{"compound": "H2* on TiSi2(131) (C54 phase, Si/Ti termination, cell with a < b < c)", "method": "detailed balance with unit sticking on optB88-vdW//rev-vdW-DF2", "remark": "the same calculation in rev-vdW-DF2 missed its lab check on binding energies", "log10 of the desorption rate constant in s⁻¹ at 200 °C": 10.4, "log10 of the desorption rate constant in s⁻¹ at 300 °C": 11.0, "log10 of the desorption rate constant in s⁻¹ at 400 °C": 11.3}
{"compound": "NbBr5* on Si-terminated NbSi2(10-12)", "method": "detailed balance with unit sticking on rev-vdW-DF2", "remark": "this method missed its lab check on binding energies; some starts fell apart, so it may be short-lived", "log10 of the desorption rate constant in s⁻¹ at 200 °C": -11.9, "log10 of the desorption rate constant in s⁻¹ at 300 °C": -6.7, "log10 of the desorption rate constant in s⁻¹ at 400 °C": -3.1}
{"compound": "PtO on Pt(111)", "method": "detailed balance with unit sticking on optB88-vdW//rev-vdW-DF2", "remark": "the same calculation in rev-vdW-DF2 missed its lab check on binding energies", "log10 of the desorption rate constant in s⁻¹ at 200 °C": -25.1, "log10 of the desorption rate constant in s⁻¹ at 300 °C": -17.9, "log10 of the desorption rate constant in s⁻¹ at 400 °C": -12.8}
{"compound": "CH3CHCH2 on Mo(111)", "method": "detailed balance with unit sticking on RPBE//rev-vdW-DF2", "remark": "the same calculation in rev-vdW-DF2 missed its lab check on binding energies", "log10 of the desorption rate constant in s⁻¹ at 200 °C": 11.8, "log10 of the desorption rate constant in s⁻¹ at 300 °C": 12.8, "log10 of the desorption rate constant in s⁻¹ at 400 °C": 13.4}
{"compound": "PH3 adsorbed on Si-terminated Mo3Si(110)", "method": "detailed balance with unit sticking on rev-vdW-DF2", "remark": "this method missed its lab check on binding energies", "log10 of the desorption rate constant in s⁻¹ at 200 °C": 3.0, "log10 of the desorption rate constant in s⁻¹ at 300 °C": 5.2, "log10 of the desorption rate constant in s⁻¹ at 400 °C": 6.8}
{"compound": "AlI3 adsorbed on Al-terminated Al3Ti(110)", "method": "detailed balance with unit sticking on RPBE//rev-vdW-DF2", "remark": "the same calculation in rev-vdW-DF2 missed its lab check on binding energies; some starts fell apart, so it may be short-lived", "log10 of the desorption rate constant in s⁻¹ at 200 °C": 3.3, "log10 of the desorption rate constant in s⁻¹ at 300 °C": 5.7, "log10 of the desorption rate constant in s⁻¹ at 400 °C": 7.3}
{"compound": "Ru(C6H6)(chd) adsorbed on Ru(0001)", "system": "chd: 1,3-cyclohexadiene", "method": "detailed balance with unit sticking on optB88-vdW//rev-vdW-DF2", "remark": "the same calculation in rev-vdW-DF2 missed its lab check on binding energies", "log10 of the desorption rate constant in s⁻¹ at 200 °C": 0.1, "log10 of the desorption rate constant in s⁻¹ at 300 °C": 3.1, "log10 of the desorption rate constant in s⁻¹ at 400 °C": 5.1}
{"compound": "CH3NCH2 adsorbed on Al/Ni-terminated NiAl(110)", "method": "detailed balance with unit sticking on optB88-vdW//rev-vdW-DF2", "remark": "the same calculation in rev-vdW-DF2 missed its lab check on binding energies", "log10 of the desorption rate constant in s⁻¹ at 200 °C": 6.0, "log10 of the desorption rate constant in s⁻¹ at 300 °C": 8.1, "log10 of the desorption rate constant in s⁻¹ at 400 °C": 9.5}
{"compound": "Si(CH3)3(N(C(CH3)(NCH3))(CH3))(ads) on iridium (111)", "method": "detailed balance with unit sticking on rev-vdW-DF2", "remark": "this method missed its lab check on binding energies", "log10 of the desorption rate constant in s⁻¹ at 200 °C": 1.7, "log10 of the desorption rate constant in s⁻¹ at 300 °C": 5.3, "log10 of the desorption rate constant in s⁻¹ at 400 °C": 7.8}
{"compound": "AlH2(N(CH3)2)/RuAl(100) (Al-terminated)", "method": "detailed balance with unit sticking on r²SCAN+rVV10//rev-vdW-DF2", "remark": "the same calculation in rev-vdW-DF2 missed its lab check on binding energies", "log10 of the desorption rate constant in s⁻¹ at 200 °C": -12.4, "log10 of the desorption rate constant in s⁻¹ at 300 °C": -7.0, "log10 of the desorption rate constant in s⁻¹ at 400 °C": -3.3}
{"compound": "CoF2 adsorbed on Co(0001)", "method": "detailed balance with unit sticking on RPBE//rev-vdW-DF2", "remark": "the same calculation in rev-vdW-DF2 missed its lab check on binding energies", "log10 of the desorption rate constant in s⁻¹ at 200 °C": -0.6, "log10 of the desorption rate constant in s⁻¹ at 300 °C": 2.4, "log10 of the desorption rate constant in s⁻¹ at 400 °C": 4.5}
{"compound": "MeCpH adsorbed on Rh(211)", "system": "MeCpH: 1-methylcyclopentadiene", "method": "detailed balance with unit sticking on RPBE//rev-vdW-DF2", "remark": "the same calculation in rev-vdW-DF2 missed its lab check on binding energies", "log10 of the desorption rate constant in s⁻¹ at 200 °C": 4.0, "log10 of the desorption rate constant in s⁻¹ at 300 °C": 6.5, "log10 of the desorption rate constant in s⁻¹ at 400 °C": 8.2}